Calculated properties

| Compound | Space group | Case | Functional | Remark | Result | observed |
|---|---|---|---|---|---|---|
| MnP-type NiSi | Pnma | +1.6% biaxial strain in the (001) plane | DFT (PBE) | - | density of electronic states g(E) within roughly 0.2 eV on either side of the Fermi level 0.269 states/eV per atom; E(ε) − E(0) 5.006 meV per atom; average in-plane stress (tensile positive) 4.146 GPa | - |
| rhombohedral RuNi | R-3m | +1% biaxial strain in the (0001) plane | DFT (PBE) | - | density of electronic states g(E) within roughly 0.2 eV on either side of the Fermi level 1.431 states/eV per atom; E(ε) − E(0) 3.979 meV per atom; average in-plane stress (tensile positive) 5.213 GPa | - |
| tetragonal Na₂TiMoO₆ | P4/mmm | - | DFT (r2SCAN) | doubtful | density of electronic states g(E) within roughly 0.2 eV on either side of the Fermi level 0.080 states/eV per atom | - |
| monoclinic Nb₃VC₂N₂ | Cm | +1% uniaxial strain along [001] | DFT (PBEsol) | - | density of electronic states g(E) within roughly 0.2 eV on either side of the Fermi level 0.564 states/eV per atom; E(ε) − E(0) 1.141 meV per atom; σ_uniaxial (tensile > 0) 3.668 GPa | - |
| monoclinic NbPtS₄ | P2/m | at 6 GPa | TPSS | - | density of electronic states g(E) within roughly 0.2 eV on either side of the Fermi level 0.623 states/eV per atom | - |
| hexagonal Zr₃N | P6₃22 | on the lattice of Zr3C | DFT (PBEsol) | - | density of electronic states g(E) within roughly 0.2 eV on either side of the Fermi level 0.651 states/eV per atom | - |
| monoclinic HfTiSi₂ | P2₁/m | +3% biaxial strain in the (100) plane, other dimensions held | DFT (PBE) | - | density of electronic states g(E) within roughly 0.2 eV on either side of the Fermi level 0.306 states/eV per atom; E(ε) − E(0) 28.38 meV per atom; average in-plane stress (tensile positive) 9.064 GPa | - |
| orthorhombic Nb₂Mo₅ | Fmmm | -2% uniaxial strain along [100] | DFT (PBEsol) | - | density of electronic states g(E) within roughly 0.2 eV on either side of the Fermi level 0.526 states/eV per atom; E(ε) − E(0) 7.685 meV per atom; σ_uniaxial (tensile > 0) -7.633 GPa | - |
| orthorhombic MgNiZn | Imma | at 12 GPa | DFT (PBEsol) | - | density of electronic states g(E) within roughly 0.2 eV on either side of the Fermi level 0.407 states/eV per atom | - |
| monoclinic Ti₂VPtSi₄ | Pm | at 4 GPa | DFT (PBE) | - | density of electronic states g(E) within roughly 0.2 eV on either side of the Fermi level 0.500 states/eV per atom | - |
| orthorhombic TaWO₄ | Cmmm | - | DFT-LDA | - | density of electronic states g(E) within roughly 0.2 eV on either side of the Fermi level 0.439 states/eV per atom | - |
| trigonal Ru₂NiGe₂Si | P3m1 | at 3 GPa | DFT (PBEsol) | - | density of electronic states g(E) within roughly 0.2 eV on either side of the Fermi level 0.965 states/eV per atom | - |
| bcc Ti | - | - | DFT (r2SCAN) | - | density of electronic states g(E) within roughly 0.2 eV on either side of the Fermi level 2.224 states/eV per atom; average Fermi velocity 3.026 10⁵ m/s | - |
| TiPdNi2Si4 | Pm | - | DFT (r2SCAN) | - | density of electronic states g(E) within roughly 0.2 eV on either side of the Fermi level 0.533 states/eV per atom | - |
| orthorhombic TaCr₂MoN₄ | Pmm2 | - | DFT (PBEsol) | - | density of electronic states g(E) within roughly 0.2 eV on either side of the Fermi level 0.479 states/eV per atom | - |
| Pt4Mn3Al | Im-3m | - | DFT (PBEsol) | not the ground state | density of electronic states g(E) within roughly 0.2 eV on either side of the Fermi level 0.569 states/eV per atom; spin polarisation near the Fermi level -34.19 %; second-order elastic constant C11 132.2 GPa; second-order elastic constant C12 220.3 GPa; second-order elastic constant C44 107.1 GPa; largest local spin magnetic moment μ_spin 3.775 Bohr magnetons | - |
| monoclinic HfTiIr₂Si₄ | Pm | at 6 GPa | RPBE | - | density of electronic states g(E) within roughly 0.2 eV on either side of the Fermi level 0.529 states/eV per atom | - |
| hexagonal ZrWN₂ | P-6m2 | - | DFT (PBEsol) | - | density of electronic states g(E) within roughly 0.2 eV on either side of the Fermi level 0.164 states/eV per atom; average Fermi velocity 2.954 10⁵ m/s | - |
| NiPdGe2 | Pmn21 | - | DFT-LDA | - | density of electronic states g(E) within roughly 0.2 eV on either side of the Fermi level 0.292 states/eV per atom | - |
| body-centered cubic Na | - | - | DFT (PBE) | - | density of electronic states g(E) within roughly 0.2 eV on either side of the Fermi level 0.459 states/eV per atom; average Fermi velocity 10.71 10⁵ m/s; G_VRH 2.71 GPa; Hill Young's modulus EH 7.31 GPa; second-order elastic constant C11 8.86 GPa; second-order elastic constant C12 7.51 GPa | shear modulus 2.52 GPa (bcc), Young's modulus 6.8 GPa (bcc), C11 7.39 GPa (cubic, single crystal, 299 K), C12 6.1 GPa (bcc, single crystal, 298 K) |
| tetragonal La₂ScTiO₆ | P4/mmm | at 2 GPa | RPBE | - | density of electronic states g(E) within roughly 0.2 eV on either side of the Fermi level 0.389 states/eV per atom; spin polarisation near the Fermi level 38.26 % | - |
| tetragonal Ba₂TiTaO₆ | P4/mmm | - | AM05 | - | density of electronic states g(E) within roughly 0.2 eV on either side of the Fermi level 0.214 states/eV per atom | - |
| hexagonal TiMoN₂ | P-6m2 | -0.5% biaxial strain in the (0001) plane | DFT (PBEsol) | - | density of electronic states g(E) within roughly 0.2 eV on either side of the Fermi level 0.515 states/eV per atom; E(ε) − E(0) 0.680 meV per atom; average in-plane stress (tensile positive) -2.064 GPa | - |
| monoclinic TaNb₂CO₂ | Cm | on the lattice of TaNb2CN2 | DFT (r2SCAN) | - | density of electronic states g(E) within roughly 0.2 eV on either side of the Fermi level 0.495 states/eV per atom | - |